Simulation summary

- Al2 C2 Ti1 V3 (P3m1, No. 156), Cd replacing Al ($\mathrm{Cd_{Al}}$) (next to 6 Al and 6 V), substituted fraction x = 1/8: r2SCAN density of states N(E) averaged over approximately E$_{F}$ ± 0.4 eV 0.493 states/eV per atom
- N2 Ta1 W1 (Pmm2, No. 25): r2SCAN density of states N(E) averaged over approximately E$_{F}$ ± 0.4 eV 0.382 states/eV per atom
- Pd1 Pt1 Si2 (P2$_{1}$/m, No. 11), neutral Pd on the Si site ($\mathrm{Pd_{Si}}$) (site 2 of 2), -3% biaxial epitaxial strain on (010) (ordered-phase indexing), 32-atom simulation cell: PBEsol density of states N(E) averaged over approximately E$_{F}$ ± 0.4 eV 0.263 states/eV per atom
- niccolite (NiAs), (11$\bar{2}$0) surface plane, thickness t = 9.1 Å: revPBE density of states N(E) averaged over approximately E$_{F}$ ± 0.4 eV 0.586 states/eV per atom
- Ca1 Mg14 Nb1 (P$\bar{6}$m2, No. 187), neutral interstitial Ca ($\mathrm{Ca_{i}}$), 48-atom host supercell: r2SCAN density of states N(E) averaged over approximately E$_{F}$ ± 0.4 eV 0.539 states/eV per atom
- Ti4CN3 (Pm-3m): AM05 density of states N(E) averaged over approximately E$_{F}$ ± 0.4 eV 0.351 states/eV per atom, ΔE$_{mix}$ vs. Fm$\bar{3}$m TiN and Fm$\bar{3}$m TiC -28.08 meV atom⁻¹
- auricupride (Cu$_{3}$Au), neutral Au on the Cu site ($\mathrm{Au_{Cu}}$), 32-atom host supercell: r2SCAN density of states N(E) averaged over approximately E$_{F}$ ± 0.4 eV 0.279 states/eV per atom
- Mo1 Se1 Te1 (Pm, No. 6): PBE+D3(BJ) density of states N(E) averaged over approximately E$_{F}$ ± 0.4 eV 0.342 states/eV per atom
- C40 VSi$_{2}$ (P6$_{4}$22, No. 181): WC density of states N(E) averaged over approximately E$_{F}$ ± 0.4 eV 0.461 states/eV per atom
- alpha′-Ag$_{3}$In (Pm$\bar{3}$m, No. 221): LDA density of states N(E) averaged over approximately E$_{F}$ ± 0.4 eV 0.312 states/eV per atom
- Ni2 S2 Tl1 (I4/mmm, No. 139), Se replacing S ($\mathrm{Se_{S}}$), substituted fraction x = 1/10: PBE density of states N(E) averaged over approximately E$_{F}$ ± 0.4 eV 0.924 states/eV per atom
- PdNi2 (P-3m1), neutral Ni vacancy, 27-atom cell: PBEsol density of states N(E) averaged over approximately E$_{F}$ ± 0.4 eV 1.497 states/eV per atom, spin polarization P close to the Fermi level -61.43 %, total magnetization of the cell 14.24 μB, maximum spin magnetic moment on a single atom 0.782 μB
- ordered Hf$_{0.5}$Zr$_{0.5}$Se$_{1.5}$Te$_{0.5}$ (Pm, No. 6), In replacing Zr ($\mathrm{In_{Zr}}$), substituted fraction x = 1/4: PBE+D3(BJ) (remark: doubtful) density of states N(E) averaged over approximately E$_{F}$ ± 0.4 eV 0.199 states/eV per atom
- L21 TiRu$_{2}$Al, neutral Ti on the Ru site ($\mathrm{Ti_{Ru}}$), 32-atom host supercell: r2SCAN (remark: doubtful) density of states N(E) averaged over approximately E$_{F}$ ± 0.4 eV 0.577 states/eV per atom
- RbCu4S3 (P4/mmm), neutral Rb vacancy, 32-atom cell: TPSS (remark: doubtful) density of states N(E) averaged over approximately E$_{F}$ ± 0.4 eV 0.494 states/eV per atom
- Ag1 Mg1 Y1 (P31m, No. 157), Zr replacing Y ($\mathrm{Zr_{Y}}$), substituted fraction x = 1/9: r2SCAN+D3(BJ)-ATM density of states N(E) averaged over approximately E$_{F}$ ± 0.4 eV 0.802 states/eV per atom
- Al2 Pt3 Zn3 (Pm, No. 6), Pb replacing Al ($\mathrm{Pb_{Al}}$) (12-fold site), substituted fraction x = 1/8: r2SCAN+SOC density of states N(E) averaged over approximately E$_{F}$ ± 0.4 eV 0.283 states/eV per atom
- β-AuSe (C2/m, No. 12), neutral Se on the Au site ($\mathrm{Se_{Au}}$) (4-fold site), 36-atom host supercell: PBE+D3(BJ) density of states N(E) averaged over approximately E$_{F}$ ± 0.4 eV 0.227 states/eV per atom
- Pt1 Te1 (R$\bar{3}$m, No. 166), +1% biaxial strain in the (0001) plane: PW91 density of states N(E) averaged over approximately E$_{F}$ ± 0.4 eV 0.453 states/eV per atom
- Cs4Au7Sn2 (R-3m): PBEsol density of states N(E) averaged over approximately E$_{F}$ ± 0.4 eV 0.265 states/eV per atom
- Al2 Ni1 Ru1 (P4/mmm, No. 123), Pd replacing Ru ($\mathrm{Pd_{Ru}}$), with 25% palladium: revPBE density of states N(E) averaged over approximately E$_{F}$ ± 0.4 eV 0.333 states/eV per atom
- C4 Nb1 Si3 (R3m, No. 160), neutral missing C atom ($\mathrm{v_{C}}$) (site 2 of 4), 32-atom host supercell: r2SCAN (remark: doubtful: the average over energy may be far from the value at the Fermi level itself, and can even change the other way) density of states N(E) averaged over approximately E$_{F}$ ± 0.4 eV 0.233 states/eV per atom
- Mo1 S2 Se2 Ta1 (P3m1, No. 156): LDA (remark: doubtful) density of states N(E) averaged over approximately E$_{F}$ ± 0.4 eV 0.359 states/eV per atom
- C3 Ge2 Si3 Sn2 (P3m1, No. 156): PBE density of states N(E) averaged over approximately E$_{F}$ ± 0.4 eV 0.073 states/eV per atom
- B4 Sc1 Y1 (Immm, No. 71): PBE density of states N(E) averaged over approximately E$_{F}$ ± 0.4 eV 0.312 states/eV per atom
- Hf2S2SeTe (P3m1): optB86b-vdW density of states N(E) averaged over approximately E$_{F}$ ± 0.4 eV 0.196 states/eV per atom
- Co1 O2 Pt1 (R$\bar{3}$m, No. 166): PBE (remark: doubtful) density of states N(E) averaged over approximately E$_{F}$ ± 0.4 eV 0.254 states/eV per atom
- TiNiSi (P4/nmm), V substituting for Ti, 12.5% V: LDA density of states N(E) averaged over approximately E$_{F}$ ± 0.4 eV 0.674 states/eV per atom
- Al2 P3 Sc1 (P$\bar{6}$m2, No. 187), C replacing P ($\mathrm{C_{P}}$) (next to 6 Al), substituted fraction x = 1/12: PBE density of states N(E) averaged over approximately E$_{F}$ ± 0.4 eV 0.299 states/eV per atom
- Cd1 Ni2 O4 (Fd$\bar{3}$m, No. 227): r2SCAN density of states N(E) averaged over approximately E$_{F}$ ± 0.4 eV 0.427 states/eV per atom, spin polarization P close to the Fermi level 99.96 %, maximum spin magnetic moment on a single atom 0.943 μB
- As1 Ga2 N1 (Pmc2$_{1}$, No. 26): r2SCAN+D3(BJ) density of states N(E) averaged over approximately E$_{F}$ ± 0.4 eV 0.034 states/eV per atom
- NbWMo2S8 (P1), neutral H interstitial, 24-atom cell: PBE (remark: doubtful) density of states N(E) averaged over approximately E$_{F}$ ± 0.4 eV 0.138 states/eV per atom